Calculated properties

- monoclinic zirconia, Ta atom occupying a Zr lattice site neighboring a Si atom occupying a Zr lattice site, charge 0, spin 1/2, about C1 symmetry, nucleus: Zr with 7 O at 2.04 to 2.28 Å, 3.47 Å from the atom with the most spin: PBEsol on HSE06 geometries (remark: hardly checked against measurements for such a metal; this charge is never the stable one; the isotropic part lacks core polarization) anisotropic component (A∥ − A_iso)/2 of the ⁹¹Zr hyperfine tensor -1.37 MHz
- InSb (F-43m) with Sn replacing 1.56% of the In atoms (2.3×10²⁰ cm⁻³), periodic array of neutral dopants, at the undoped r2SCAN+rVV10 lattice, no spin-orbit coupling: TASK on r2SCAN geometries (remark: the same calculation in HSE06 missed its lab check) shift of the absorption onset to higher energy on filling the rigid bands of the undoped host with as many electrons 0.963 eV, electron optical mass (pristine host, rigid-band model, same carrier concentration) 0.175 m₀, unscreened plasma energy E_p for an equal density of conduction electrons in the frozen band structure of the undoped crystal 1.33 eV
- a-InZnO (In:Zn = 5:1), In atom (bonded to 5 O at 2.11 to 2.28 Å), defect-free, quenched sample 4: HSE06 on r2SCAN geometries (remark: such values missed their lab check, which had only other elements; a learned potential made the glass) ¹¹⁵In quadrupolar coupling constant C_Q 321 MHz
- amorphous In-Ga-Zn-O (In:Ga:Zn = 1:1:2), Ga atom (bonded to 4 O; 3.89 Å from the defect) (the higher in coupling of 2 such) at an O vacancy holding one H (charge +1; as H on metal; the missing O was bonded to 1 In and 2 Zn; nearest metals Zn at 1.9 Å, Zn at 1.9 Å, In at 2.8 Å, Ga at 3.2 Å and Ga at 3.4 Å): HSE06 on r2SCAN geometries (remark: such values missed their lab check; a learned potential made the glass) ⁷¹Ga quadrupolar coupling constant C_Q 29.9 MHz
- indium phosphide (InP), O atom occupying a P lattice site neighboring an O atom occupying a P lattice site, charge 0, C2v symmetry, local vibrational mode: the 5th highest of 5, shared by the defect's O and O, in a phonon gap: r2SCAN modal KE fraction on the other defect O 0.44, kinetic energy distribution (KED) fraction for one of the two O atoms in the defect 0.37, fractional contribution to the mode's kinetic energy from the largest contributor of 4 indium atoms 2.23 Å from the defect's oxygen 0.02, proportion of the vibrational mode's kinetic energy carried by an In neighbour 2.23 Å away from the O of the defect (2nd greatest share of 4 such neighbours) 0.02, mode kinetic energy fraction on In at 2.23 Å from the defect O atom (3rd highest value among 4 such neighbors) 0.02, 4th largest fractional contribution to the kinetic energy of the mode among the 4 indium atoms 2.23 Å from the defect's oxygen atom 0.02
- gallium phosphide (GaP), Zn atom occupying a Ga lattice site neighboring a Cd atom occupying a Ga lattice site, charge -1, spin 1/2, about Cs symmetry, nucleus: P with 3 Ga at 2.34 to 2.36 Å and 1 Zn at 2.39 Å, 3.69 Å from the atom with the most spin: PBEsol on HSE06 geometries Voronoi spin population of the atom 0.092 electrons
- β-Si3N4(0001) with 6.0 NH2/nm² and 6.0 NH/nm², band of the N-H stretch of weakly hydrogen-bonded NH bonded to two Si (mixed with the antisymmetric N-H stretch of weakly hydrogen-bonded NH2 bonded to Hf and Si; one mode per cell) at the reacting site after the step N-H* + Hf(NMe2)4 → N-Hf(NMe2)3* + HNMe2, 1.5 nm² cell: PBEsol (remark: the product may have lower forms) average length of the stretching bonds 1.024 Å
- Sc transport along the (10-12)/[1-210] symmetric tilt grain boundary in hexagonal close-packed Ru: r2SCAN (remark: this method missed its lab check) ΔE_seg (reference: most stable solute site in bulk Ru, negative = segregation favored) -0.85 eV
- InAlP2 in P-4m2, Fe in an interstitial position, with the pure elements as reservoirs: HSE06 (remark: a lower state may be missing; a hybrid suits this metal reservoir poorly; not checked against measurements) defect formation enthalpy with the Fermi energy at midgap 1.54 eV, lowest-formation-energy charge state at midgap 1 e, defect formation energy at the valence band maximum (q = +2) -0.35 eV, defect formation energy at the valence band maximum (q = +1) 0.41 eV, defect formation energy at the valence band maximum (q = 0) 2.36 eV
- reaction of adsorbed NH3 with adsorbed F to give adsorbed NH2 and adsorbed HF on Rh(111) pre-covered with 11.9 F atoms per nm², 1.01 nm² cell: rev-vdW-DF2 (remark: this method missed its lab check on clean surfaces' barriers; an adsorbed state may be short-lived; the layer rearranges into a higher form than its reference, and a lower one may exist; the barrier may be too high, as the path starts above the reactants' lowest state; the saddle has no imaginary mode on a rigid slab) transition-state energy relative to the separately adsorbed products 1.64 eV
- surface reaction of adsorbed NH3 with adsorbed O, giving adsorbed NH2 and OH, on the mixed Sc/Si-terminated (010) face of ScSi with axes ordered c < a < b: harmonic transition-state theory on optB88-vdW//rev-vdW-DF2 (remark: the same calculation in rev-vdW-DF2 missed its lab check on barriers; a lower minimum lies just before the saddle) log10 of the forward rate constant in s⁻¹ at 200 °C, per site at unit coverages 8.9, log10 of the forward rate constant in s⁻¹ at 300 °C, per site at unit coverages 9.4, log10 of the forward rate constant in s⁻¹ at 400 °C, per site at unit coverages 9.7
- the reaction CH3CH* → CH3* + CH* on Al/Ru-terminated RuAl(110): RPBE//rev-vdW-DF2 (remark: not checked against measurements) ΔE_rxn (species adsorbed separately) -0.18 eV
- gas-phase ligand exchange Cu(dmap)2 + SiH2I2 → Cu(dmap)I + SiH2IOCH(CH2N(CH3)2)(CH3), dmap: 1-dimethylamino-2-propoxide: ωB97X-D3(BJ) transition-state entropy at 298 K and 1 bar (relative to the separated reactants, doublet path) -202.7 J/(mol K), zero-point contribution to the transition-state enthalpy (relative to the separated reactants, doublet path) 7.2 kJ/mol
- H-covered Ge(111), neutral S atom on Ge's site, 1.25 nm² cell: r2SCAN+rVV10 mean length of the S atom's bonds to the host (in the eighth atomic layer) 2.38 Å, average S bond length to host neighbours in the surface layer, that site's H removed 2.41 Å
- gas-phase proton-transfer reaction BCl(OH)2 + H2O → B(OH)3 + HCl: CCSD(T)//ωB97X-D3(BJ) (remark: the same calculation in ωB97M-V missed its lab check on activation energies) activation enthalpy ΔH‡ at 298 K for the singlet pathway from isolated reactants 53.4 kJ/mol
- hydroxylated alpha-Al2O3 (0001) carrying 15.3 × 10¹⁴ bridging OH/cm², band of the Al-O stretch of OH bonded to two Al and Zn (one mode per cell) at the reacting site after the step O-SiMe3* + ZnEt2 → O-ZnEt* + SiMe3Et (earlier: SiMe3(NMe2) binds at O-H and loses NMe2 as HNMe2), 1.4 nm² cell: r2SCAN+rVV10 (remark: the product may have lower forms) average length of the stretching bonds 1.821 Å, Cartesian force constant of the bonded pair projected onto the bond axis 9.9 eV/Å²
- SiH3(NMe2) adsorbed on bare Ge(111), with adatoms and rest atoms (2×2), coverage 0.60 per nm², intact: rev-vdW-DF2//r2SCAN+rVV10 (remark: the same calculation in r2SCAN+rVV10 missed its lab check) electronic adsorption energy ΔE_ads, exothermic negative -0.57 eV
- clean GaAs(110) slab, surface As atom (bonded to Ga, and to F and Cl of the adsorbate; 2.0 Å above the adsorbate-free surface's top heavy atom) beside reacted ClF3 (split into Cl (on As), F (on As) and 2 × F (on Ga)), coverage 0.74 per nm²: HSE06 ΔSCF on r2SCAN+rVV10 geometries (remark: its lab check passed, but had no case like this; other products may be lower) ΔBE(As 3d5/2) vs. the substrate peak 2.20 eV
- fluorinated bixbyite In2O3(111), with 3.4 F per nm², reaction In(CH3COO)* + 2 F* → In vacancy + InF2(CH3COO)(g) at a top In atom (originally bonded to 3 O and 3 F), 1.78 nm² cell: rev-vdW-DF2//r2SCAN+rVV10 (remark: not checked against measurements; a state may be metastable) E_des(etch product) 4.99 eV
- metathesis reaction SiH3F + BH3 → SiH4 + BH2F in the gas phase: r2SCAN-D4//ωB97X-D3(BJ) (remark: not checked against measurements) activation enthalpy ΔH‡ at 298 K for the singlet pathway from isolated reactants 33.7 kJ/mol
- a-InGaO (In:Ga = 2:1), O atom (bonded to 1 In and 2 Ga; 3.25 Å from the defect) at interstitial H (charge +1; as a hydroxyl; nearest metals Ga at 2.4 Å, In at 2.6 Å, Ga at 2.7 Å, In at 2.7 Å and Ga at 2.8 Å): LAK on r2SCAN geometries (remark: such values missed their lab check; a learned potential made the glass) oxygen-17 quadrupolar coupling C_Q 4.96 MHz
- Cl_O defect in a-Ga-Zn-O (Ga/Zn = 1/1): HISS (remark: a learned potential made the glass; not checked against measurements; a lower hop is often missed; one hop doesn't show how mobile it is) site-to-site σ of the lowest single-hop barrier, Cl moving in charge state +1 0.57 eV
- a-InGaO (In:Ga = 1:5), Ga atom (bonded to 4 O; 3.46 Å from the defect) at interstitial H (charge +1; as a hydroxyl; nearest metals Ga at 2.4 Å, Ga at 2.5 Å, Ga at 2.6 Å, Ga at 3.0 Å and Ga at 3.4 Å): LAK on r2SCAN geometries (remark: such values missed their lab check; a learned potential made the glass) ⁷¹Ga quadrupolar coupling constant C_Q 15.0 MHz
- hydroxylated anatase TiO2 (001) facet with 4.7 singly coordinated OH groups per nm², N atom (in C7H20NSi, which has no bond to the surface; bonded to H, 2 C and Si; donating an H bond to O) of reacted SiMe3(NEt2) (turned into C7H20NSi (with H from the slab, with no bond to the surface)), coverage 0.78 per nm²: PBEsol ΔSCF on r2SCAN+rVV10 geometries (remark: not checked against measurements; the real surface's full reconstruction is left out; other products may be lower) core-level N 1s binding-energy shift (relative to N bonded to 2 C and Si in gaseous SiMe3(NEt2)) 2.88 eV